NaSi2BO6 in P43 by r2SCAN (remark: without LO-TO splitting) => highest optical phonon frequency at Γ 1197 cm-1